LC-ωPBE-D3(BJ)/SMD//B3LYP-D4 predicts that Si(OH)$_{3}$-H oxidation at the Si-H bond (oxidant: AcOOH, solvent: water) (stepwise oxidation mechanism, 3 additional explicit waters, etchant concentration 1 mol/L) (remark: this method missed its lab check; in ωB97M-V/SMD it lies below a neighboring minimum, so is no barrier from that side) has a Gibbs free energy of the first transition state (Si-O bond formation and H transfer) relative to the separated reactants at 25 °C of 66.2 kJ mol⁻¹.

rev-vdW-DF2//r²SCAN+rVV10 gives the etch reaction Co(s) + 2 HCl(g) + NH3(g) → CoCl2(NH3)(g) + H2(g) of bulk Co (space group P63/mmc) (remark: only r2SCAN+rVV10 has a lab check's verdict) a ΔE$_{overall}$ per atom removed of 0.36 eV.